First-principles data

Formula & Space group & Case & Functional & Remark & Binding energy (positive if they attract) (Fermi level at mid-gap) [eV] \\
\hline
bixbyite In2O3 & Ia-3 & F_i-C_O complex & HSE06 & C_O–F_i(+3) can rearrange into a lower defect; C_O–F_i(+3) may not be converged; C_O(+6) may not be converged; F_i can rearrange into a lower defect & 1.19 \\